ZnCdHg₄Se₂Te₄ (#5) by BEEF-vdW → calculated band gap 1.3 eV
CoIn₂ (#225) by DFT-HSE06 → calculated band gap 0.0 eV
PbGe₃ (#115) by DFT (LDA) → elastic constant C33 82.59 GPa, elastic constant C44 37.20 GPa, Poisson's ratio (Hill average) 0.276, longitudinal speed of sound in a polycrystal 3.767 km/s, transverse speed of sound in a polycrystal 2.097 km/s, elastic Debye temperature 232.4 K
CrFe₅Al₂ (#139) by PBEsol+SOC → magnetic moment 0.5 μB per atom
Nb₄MgC₂As (#187) by DFT-PBEsol → density of states within about 0.2 eV of the Fermi level 0.374 states/eV per atom
C₆H₁₈Cr₂N₁₂ (#148), -0.8% axial strain in the [11̄00] direction by DFT-r2SCAN → largest spin moment on one atom 2.698 μB
Mg3Y3PtCu2 (P-62m), at 4 GPa by OFR2 → calculated band gap 0.0 eV
ZnPbHg₆Se₈ (#6) by DFT-PBEsol → lattice constant a 7.093 Å, lattice constant b 8.704 Å, lattice constant c 7.532 Å, density 7.527 g/cm³, mean distance to the nearest neighbour 2.607 Å, β of the conventional cell 90.38 °